H2 on CO/Ru(0001) at a precoverage of 9.8 CO/nm², 1.02 nm² cell; rev-vdW-DF2; d_min(H–Ru), adsorbate H to surface Ru: 1.85 Å; hydrogen–hydrogen bond length in the adsorbate: 0.83 Å